DFT results

Within LAK on r²SCAN geometries, a Zn atom (neighbours O at 1.95, 1.97, 2.03 and 2.07 Å; nearest metal Zn at 2.93 Å; 5.41 Å from the defect) at an O vacancy holding one H (charge 0; as H on metal; the missing O was bonded to 1 In and 2 Ga; nearest metals Ga at 1.7 Å, In at 2.2 Å, Ga at 2.9 Å, Ga at 3.2 Å and Ga at 3.6 Å) in a-In–Ga–Zn–O with cation ratio In:Ga:Zn = 1:4:1 (remark: a learned potential made the glass; it may ionize in a larger cell; this form is never the stable one in HSE06) is found to have a site-projected s spin magnetisation (PAW sphere) of 0.005 electrons, a p-orbital spin population in the atom's PAW sphere of 0.005 electrons and an on-site d spin population (PAW sphere) of 0.007 electrons.